Simulation summary

Formula, System, Functional, Remark, d_NN of Cl [angstrom], Number of nearest neighbours of Cl
one additional Cl atom incorporated in an amorphous Ta75Si25 matrix, "mean over cells, at the most stable site", DFT-r2SCAN, "a most stable site has a host atom moved to another place, and a lower one may have been missed; a learned potential made the glass", 2.38, 6.3